Compound	Functional	Newly formed Cr–N bond distance in product 1 [Å]	BO_Mayer(Cr–N) of the new bond in product 1	Charge on Cr in the first product from Hirshfeld population analysis [e]	H-Cl bond length in the second product (bond formed by the reaction) [Å]	H–Cl Mayer bond order in the second product (new bond)
protonolysis reaction CrO2Cl2(g) + N2H4(g) → CrO2(NH2NH)Cl(g) + HCl(g)	ωB97X-D3(BJ)	1.91	1.53	0.66	1.28	0.99